DFT results

We ran RPBE on Si→Al substitution (Si in place of Al) at the Σ3 (111)[11̄0] symmetric tilt GB in CsCl-structure NiAl (solute coverage of one atom per 0.57 nm²) (remark: not checked against measurements) and found that its segregation energy from a substitutional site in bulk NiAl (negative if bound) (most stable site) is -0.16 eV.